First-principles data

Ta2Ni3 (space group P4/nmm), +1% equibiaxial strain in (001) / rSCAN / density of states within about 0.2 eV of the Fermi energy 0.452 states/eV per atom
CaMgFeGa2 (space group P4/mmm) / GGA-PBEsol (remark: not the ground state; doubtful) / mass density 4.384 g/cc / average nearest-neighbour interatomic distance 2.488 Å / unit-cell parameter a 4.567 Å / cell parameter along the c axis 4.716 Å / average Fe-site bond length (6 nearest neighbors) 2.308 Å